Computed values

periclase (MgO), Sn substituting for Mg, neutral
functional: HSE06 (partly with r²SCAN force constants) + T-matrix
remark: not checked against measurements
resonance frequency for phonon scattering: 3.7 THz

zinc-blende BP in F-43m, Zr on B's site, charge +1, Zr relaxed off the site
functional: PBEsol (partly with r²SCAN force constants) + T-matrix
remark: not checked against measurements; from a small supercell, whose images affect the defect strongly
resonance frequency for phonon scattering: 3.9 THz

alpha-Al2O3, Au substituting for Al, charge -2, Au relaxed off the site
functional: HSE06 (partly with r²SCAN force constants) + T-matrix
remark: not checked against measurements; the defect's scattering is probably a little low; a weak resonance can come from the cell's size
resonance frequency for phonon scattering: 2.3 THz

ZnInGaO4 in R3m, Sb substituting for Zn, ordered model, charge +1
functional: r²SCAN + T-matrix
remark: not checked against measurements; the defect's scattering is probably a little low; a weak resonance can come from the cell's size; the real, disordered material conducts heat much less well
resonance frequency for phonon scattering: 1.3 THz

B3 AlP, As substituting for Al, neutral
functional: HSE06 (partly with r²SCAN force constants) + T-matrix
remark: not checked against measurements; from a small supercell, whose images affect the defect strongly
resonance frequency for phonon scattering: 2.4 THz

wurtzite GaN, Mg in an interstitial position, charge +2
functional: r²SCAN + T-matrix
remark: not checked against measurements; the defect's scattering is probably a little low; a weak resonance can come from the cell's size
resonance frequency for phonon scattering: 7.7 THz

BN in F-43m, As in an interstitial position, charge -1
functional: HSE06 (partly with r²SCAN force constants) + T-matrix
remark: not checked against measurements; the defect's scattering is probably a little low; a weak resonance can come from the cell's size; from a small supercell, whose images affect the defect strongly
resonance frequency for phonon scattering: 7.8 THz

3C-SiC in F-43m, Ni on C's site, charge +2, Ni relaxed off the site, like an interstitial beside a vacancy
functional: r²SCAN + T-matrix
remark: not checked against measurements; the defect's scattering is probably a little low; a weak resonance can come from the cell's size
resonance frequency for phonon scattering: 3.6 THz

diamond cubic Si in Fd-3m, O substitutional, neutral, O relaxed off the site, like an interstitial beside a vacancy
functional: PBEsol (partly with r²SCAN force constants) + T-matrix
remark: not checked against measurements; from a small supercell, whose images affect the defect strongly
resonance frequency for phonon scattering: 1.8 THz

C in Fd-3m, Al substitutional, charge +1, 2 unpaired electrons
functional: PBEsol (partly with r²SCAN force constants) + T-matrix
remark: not checked against measurements; leaves out scattering by the defect's spin or reorientation; rough, as its spin state depends on the k-points
resonance frequency for phonon scattering: 10 THz

zinc blende GeSi in F-43m, Ca substituting for Ge, ordered model, charge -2, Ca relaxed off the site
functional: r²SCAN + T-matrix
remark: not checked against measurements; the real, disordered material conducts heat much less well; rough, as an atom is too loosely held to be harmonic
resonance frequency for phonon scattering: 1.7 THz

beta-Ga2O3 in C2/m, vacancy on O's site, threefold (two tetrahedral Ga neighbors) O site, charge +2
functional: r²SCAN + T-matrix
remark: not checked against measurements; the defect's scattering is probably a little low; a weak resonance can come from the cell's size; a lower structure may have been missed; this charge state may not be the stable one
resonance frequency for phonon scattering: 2.1 THz